According to LAK on r2SCAN geometries, a Ga atom (neighbours O at 1.84, 1.85, 1.87 and 1.91 Å; nearest metal Ga at 3.20 Å; 4.09 Å from the defect) at an O vacancy (charge +1; the missing O was bonded to 4 Ga; nearest metals Ga at 1.7 Å, Ga at 2.1 Å, Ga at 2.2 Å, Ga at 2.3 Å and Ga at 3.3 Å) in glassy Ga2O3 (remark: a learned potential made the glass; this form is never the stable one in HSE06) has a net s spin on the atom (in its PAW sphere) of 0.006 electrons, a net p spin on the atom (in its PAW sphere) of 0.005 electrons and a net d spin on the atom (in its PAW sphere) of 0.001 electrons.